DFT results

Calculations on a S dopant on an O site (S_O) (site 2 of 4) in InCuGa₂O₄ [P1̄] (1 in 16) with GGA-PBEsol (remark: doubtful: it relaxed to a cell whose proportions differ from the given one's by over 8%) yield a near-Fermi-level density of states (DOS, window half-width ≈ 0.4 eV) of 0.099 states/eV per atom. With rev-vdW-DF2, we obtain for an As dopant on a S site (As_S) (site 4 of 4) in TaWS₄ [R3m] (1 in 16) a near-Fermi-level density of states (DOS, window half-width ≈ 0.4 eV) of 0.357 states/eV per atom. With GGA-PBEsol, we obtain for a neutral Hf vacancy (6-fold site) in Hf4SiN3 [P63/mmc] (48-atom cell) (remark: doubtful) a near-Fermi-level density of states (DOS, window half-width ≈ 0.4 eV) of 0.260 states/eV per atom. Calculations on neutral antisite Cu on the Rh sublattice (Cu_Rh) (4-fold site) in Sc₂Rh₅CuB₂ [P4/mbm] (40-atom cell) with r²SCAN yield a near-Fermi-level density of states (DOS, window half-width ≈ 0.4 eV) of 0.448 states/eV per atom. With HSE, we obtain for a Ga dopant on a Si site (Ga_Si) (site 5 of 5) in Ge₅Si₅C₂ [P1] (1 in 10) a near-Fermi-level density of states (DOS, window half-width ≈ 0.4 eV) of 0.091 states/eV per atom. Calculations on a Zn dopant on an Al site (Zn_Al) (8-fold site) in BaGa₄Al₃ [P4/mmm] (4.17% Zn) with r²SCAN yield a near-Fermi-level density of states (DOS, window half-width ≈ 0.4 eV) of 0.263 states/eV per atom. Calculations on Ir2NiCu2Al3 [Cmm2] with MS-B86bl yield a near-Fermi-level density of states (DOS, window half-width ≈ 0.4 eV) of 0.507 states/eV per atom. Calculations on Sc3RuCoAl2Ga2 [Pm] with optPBE-vdW yield a near-Fermi-level density of states (DOS, window half-width ≈ 0.4 eV) of 0.585 states/eV per atom and an energy relative to the composition-weighted average of Sc₃RuCoGa₄ and Sc₃RuCoAl₄ in their P6̄ forms of -24.45 meV per atom. Calculations on a Nb dopant on a Sc site (Nb_Sc) (14-fold site) in Sc₃VRu₄ [P4/mmm] (1 in 12) with GGA-PBEsol yield a near-Fermi-level density of states (DOS, window half-width ≈ 0.4 eV) of 0.554 states/eV per atom. Calculations on a Pt dopant on a Pd site (Pt_Pd) in PdAu₃Ag₅Sn₃ [P3m1] (1 in 4) with HISS yield a near-Fermi-level density of states (DOS, window half-width ≈ 0.4 eV) of 0.274 states/eV per atom. With r²SCAN+rVV10, we obtain for a neutral missing Co atom (v_Co) in Y₂RhCoC [P4/mmm] (30-atom cell) a near-Fermi-level density of states (DOS, window half-width ≈ 0.4 eV) of 0.594 states/eV per atom. Calculations on a neutral missing Sc atom (v_Sc) (next to 12 Cu, 3 Pd and 1 Sc) in Sc₃PdCu₈ [P3m1] (36-atom cell) with HSE yield a near-Fermi-level density of states (DOS, window half-width ≈ 0.4 eV) of 0.457 states/eV per atom.